Formula, Space group, Functional, Remark, Result
η-Ta2N3, -, HSE06 + SOC, -, undoped carriers of each sign (300 K) 7e+21 per cm³; undoped carriers of each sign (600 K) 6.9e+21 per cm³; undoped carriers of each sign (900 K) 6.9e+21 per cm³
rhombohedral Rb5InPb8, R-3m, HSE06 + SOC, -, undoped carriers of each sign (300 K) 2.6e+15 per cm³; undoped carriers of each sign (600 K) 1.2e+18 per cm³; undoped carriers of each sign (900 K) 1.2e+19 per cm³
orthorhombic TiRuSi, Pnma, HSE06 + SOC, -, undoped carriers of each sign (300 K) 1.1e+20 per cm³; undoped carriers of each sign (600 K) 1.9e+20 per cm³; undoped carriers of each sign (900 K) 3.1e+20 per cm³
GeAsSe, Pnna, r²SCAN + SOC, -, undoped carriers of each sign (900 K) 6.2e+15 per cm³
cubic Sr3LaP3, P213, r²SCAN + SOC, -, undoped carriers of each sign (900 K) 2e+16 per cm³
orthorhombic MgSiAsP, I212121, HSE06 + SOC, -, undoped carriers of each sign (900 K) 3.8e+14 per cm³
monoclinic Ba2SnTe3, C2/c, r²SCAN + SOC, -, undoped carriers of each sign (900 K) 3.3e+15 per cm³
tetragonal CaRh2Ge2, I4/mmm, r²SCAN + SOC, "The undoped crystal's own electrons and holes change the coefficient by 10 μV/K or more up to 10²¹ per cm³ at 300 K, up to 10²¹ at 600 K and up to 10²¹ at 900 K, and the second set's often at heavier doping and lower temperature too. Those values hang on the overlap, and on giving electrons and holes the same relaxation time. HSE06 gives these bands no gap", undoped carriers of each sign (300 K) 5.1e+21 per cm³; undoped carriers of each sign (600 K) 5.2e+21 per cm³; undoped carriers of each sign (900 K) 5.2e+21 per cm³
tetragonal BeZnSn2As4, I-4, HSE06 + SOC, -, undoped carriers of each sign (600 K) 3.5e+14 per cm³; undoped carriers of each sign (900 K) 3.4e+16 per cm³
Al4SbAs3, P-43m, r²SCAN + SOC, "The undoped crystal's own electrons and holes change the coefficient by 10 μV/K or more up to 10¹⁸ per cm³ at 900 K, and the second set's often at heavier doping and lower temperature too. Those values hang on the gap, and on giving electrons and holes the same relaxation time. r2SCAN usually makes a gap too narrow. HSE06 gives these bands a gap of 1.21 eV", undoped carriers of each sign (600 K) 2e+15 per cm³; undoped carriers of each sign (900 K) 9.1e+16 per cm³
pyrargyrite Ag3SbS3, -, r²SCAN + SOC, "The undoped crystal's own electrons and holes change the coefficient by 10 μV/K or more up to 10¹⁸ per cm³ at 900 K, and the second set's often at heavier doping and lower temperature too. Those values hang on the gap, and on giving electrons and holes the same relaxation time. r2SCAN usually makes a gap too narrow. HSE06 gives these bands a gap of 1.44 eV", undoped carriers of each sign (600 K) 5.5e+15 per cm³; undoped carriers of each sign (900 K) 2.4e+17 per cm³
tetragonal ScCoC2, P4/nmm, r²SCAN + SOC, "The undoped crystal's own electrons and holes change the coefficient by 10 μV/K or more up to 10²⁰ per cm³ at 300 K, up to 10²¹ at 600 K and up to 10²¹ at 900 K, and the second set's often at heavier doping and lower temperature too. Those values, of which some even have their sign reversed, hang on the overlap, and on giving electrons and holes the same relaxation time. r2SCAN can close a real gap", undoped carriers of each sign (300 K) 1.8e+21 per cm³; undoped carriers of each sign (600 K) 1.9e+21 per cm³; undoped carriers of each sign (900 K) 2e+21 per cm³
orthorhombic Ca2ZnSb2, Cmc21, HSE06 + SOC, -, undoped carriers of each sign (300 K) 4.4e+14 per cm³; undoped carriers of each sign (600 K) 1.5e+17 per cm³; undoped carriers of each sign (900 K) 1.5e+18 per cm³
cubic ordered Cd0.75Zn0.25O, P-43m, HSE06 + SOC, -, undoped carriers of each sign (900 K) 4.4e+16 per cm³
orthorhombic CaSn2O4, Imma, r²SCAN + SOC, -, undoped carriers of each sign (900 K) 1.4e+15 per cm³
hexagonal LuAgSi, P-62m, r²SCAN + SOC, "The undoped crystal's own electrons and holes change the coefficient by 10 μV/K or more up to 10²¹ per cm³ at 300 K, up to 10²¹ at 600 K and up to 10²¹ at 900 K, and the second set's often at heavier doping and lower temperature too. Those values, of which some even have their sign reversed, hang on the overlap, and on giving electrons and holes the same relaxation time. r2SCAN can close a real gap. HSE06 gives these bands no gap", undoped carriers of each sign (300 K) 3.4e+20 per cm³; undoped carriers of each sign (600 K) 4e+20 per cm³; undoped carriers of each sign (900 K) 4.9e+20 per cm³